Simulation summary

BaZrSe3 [Cmcm] by HSE06 hybrid DFT -> computed E_g 0.9 eV
BaSiF₆ [R3̄m] by r²SCAN0 -> computed E_g 11.7 eV
OsW [Pnma] by GGA-PBE -> E_f 0.1 eV atom⁻¹
GdLiCs₂Cl₆ [Fm3̄m] by GGA-PBE -> maximum local magnetic moment 6.88 Bohr magnetons, μ_0M 0.27 T, lowest energy among non-FM spin configurations, referenced to FM 0.0 meV per magnetic atom